Computed values

SOGGA11 run on Mg-V-Ga compound MgV2Ga4 in I4/mmm, No. 139, Va_Mg× defect, 28-atom simulation cell, with respect to the elemental phases (remark: doubtful: it includes the strain energy of another functional's geometry) finished: energy of formation = 0.12 eV
MGGAC run on Ga3NPAs in Imm2, No. 44, (100) surface, t_film = 5.5 Å finished: ionization potential = 5.16 eV
optB88-vdW run on magnesium selenide MgSe2 in Pnnm, No. 58, Vac_Mg× defect, 24-site supercell finished: maximum site-projected spin moment = 0.000 Bohr magnetons
DFT-PBEsol run on scandium vanadium oxide Sc2V2O7 in C2/m, No. 12, Ti_Sc defect, substitution level 1/6 finished: M_tot per cell = 7 Bohr magnetons, maximum site-projected spin moment = 0.895 Bohr magnetons
r²SCAN+D3(BJ) run on copper niobium oxide Cu3Nb2O8 in P-1, No. 2, Ti_Nb defect, substitution level 1/4 (remark: not the ground state; doubtful: it includes the strain energy of another functional's geometry) finished: substitutional energy = 0.48 eV
DFT-PBEsol run on Ti-Ag compound TiAg4 in I4/m, No. 87, (100) surface, t_film = 12.8 Å finished: surface formation energy = 1.80 J/m^2
r²SCAN+SOC run on Ag13Sc13S2O24 in P-1, No. 2, well-separated dopants (remark: doubtful: it includes the strain energy of another functional's geometry) finished: binding energy E_b of the defect pair (negative for attraction) = -0.380 eV
hybrid DFT (HSE06) run on cadmium hafnium fluoride CdHfF6 in Fm-3m, No. 225, (001) surface, t_film = 8.4 Å finished: theoretical bandgap energy = 7.49 eV
DFT (r2SCAN) run on Sc-Zr-Pd compound Sc4ZrPd5 in P4/mmm, No. 123, (110) surface, t_film = 6.8 Å finished: density of states within about 0.2 eV of the Fermi energy = 0.694 states/eV per atom
DFT (r2SCAN) run on Sr2Cu3S2O3 in Imm2 finished: average distance from S to its 2 nearest neighbors = 2.200 Å
hybrid DFT (HSE06) run on HfGeO4 in P4/nbm, No. 125, (100) surface, t_film = 5.1 Å finished: theoretical bandgap energy = 5.24 eV
DFT-PBEsol run on Ba4Li3AgHf2S10 in P1 (remark: doubtful: the cell and its end members may not have kept one structure) finished: alloy formation enthalpy from the C2/m parent compounds Ba2Li2HfS5 and Ba2Ag2HfS5 = -0.230 meV atom⁻¹
DFT (r2SCAN) run on wolframite-type ScNbO4 in P2/c, Mn substituting for Nb, 1 in 4 finished: M_tot per cell = 2 Bohr magnetons, maximum site-projected spin moment = 2.038 Bohr magnetons
r²SCAN+SOC run on barium ruthenium zinc phosphide BaRuZnP in P4/nmm, No. 129, (100) surface, t_film = 7.9 Å (remark: doubtful: it includes the strain energy of another functional's geometry) finished: surface formation energy = 0.79 J/m^2
DFT (LDA) run on SnPS3 in R-3, sheet, 3 layers finished: theoretical minimum direct band gap = 1.600 eV
DFT (r2SCAN) run on Nb-W-Al compound NbWAl6 in C2/m, No. 12, (010) surface, t_film = 3.9 Å finished: WF = 4.38 eV